DFT results

Crystal & System & Functional & Remark & Result \\
\hline
adsorbed C$_6$H$_6$ on Mo(110) & - & detailed balance with unit sticking on r²SCAN+rVV10//rev-vdW-DF2 & the same calculation in rev-vdW-DF2 missed its lab check on binding energies & log10(k$_{des}$/s⁻¹) at 200 °C -13.3; log10(k$_{des}$/s⁻¹) at 300 °C -8.1; log10(k$_{des}$/s⁻¹) at 400 °C -4.5 \\
amorphous SiO2 with 4.1 OH per nm² & reaction O-H* + Hf(OiPr)4 → O-Hf(OiPr)3* + iPrOH (Hf(OiPr)4 = tetraisopropoxohafnium) at a full inhibitor layer of acetic acid (bound by AcOH + OH* → C2H3O2* + H2O; 3.4 per nm²), less one molecule per cell,, 1.45 nm² cell & r²SCAN+rVV10 & not checked against measurements; an unconfirmed saddle; one patch of a glass that a learned potential made; the slab has a lower form & transition-state energy relative to the separated reactants -1.03 eV; activation energy from the adsorbed state 0.71 eV; transition-state energy difference between the inhibited and uninhibited surfaces (inhibited − uninhibited, each at its best site) 0.29 eV \\
wz-AlN with a cation-site In concentration of 33.3% & (0001) thin film, in-plane biaxial strain +2%, one Al$_{32}$In$_{16}$N$_{48}$ quasirandom supercell, homogeneous ferroelectric switching along the path through the planar h-BN-like configuration & r²SCAN+rVV10 & not checked against measurements & activation barrier for ferroelectric switching 394.0 meV per formula unit; total energy change on polarization reversal with the dopant configuration frozen -0.1 meV per formula unit; spontaneous polarization P$_s$ (half the switched charge along c) 116.8 μC cm⁻² \\
4H-CdTiO$_3$ & stress-free, space group Cc & r²SCAN+rVV10 & not checked against measurements; the 4H hexagonal cell's phonons weren't tested & shortest cell length 5.393 angstrom; middle value of the three lattice constants 5.404 angstrom; longest unit-cell edge 9.429 angstrom; V/f.u. 59.45 Å^3; maximum ionic displacement relative to the ideal sites 1.02 angstrom \\
Zn on the Si site at the (011) twin boundary in C54 TiSi$_2$ & solute coverage of one atom per 1.13 nm², a < b < c setting & r2SCAN & not checked against measurements & impurity segregation energy at the most favourable site with respect to a substitutional lattice site in bulk TiSi$_2$ (negative = exothermic) -0.19 eV \\
gaseous NbF5(AsH3) & name: (arsine)pentafluoroniobium & ωB97X-D3(BJ) & - & Hirshfeld atomic charge of Nb 1.00 e; least positive Hirshfeld partial charge among the fluorine atoms -0.26 e; highest Hirshfeld charge on any F atom -0.22 e; Hirshfeld charge on the arsine ligand 0.26 e \\
w-Al$_{0.67}$Sc$_{0.33}$N with 6.25% Hf and 2.08% compensating vacancies on the cation sublattice & cell and ions relaxed to zero stress, single Al$_{28}$Sc$_{16}$Hf$_3$N$_{48}$ SQS cell & r²SCAN+rVV10 & - & average AIM (Bader) charge of Al 2.49 e; average AIM (Bader) charge of Sc 1.88 e; average AIM (Bader) charge of Hf 2.33 e; average AIM (Bader) charge of N -2.23 e \\
gaseous MoO(OMe)2⁻ & doublet, anion of: dimethoxooxomolybdenum & PBE0-D3(BJ)//ωB97X-D3(BJ) & - & quartet–doublet electronic energy gap (E$_Q$ − E$_D$) 0.19 eV \\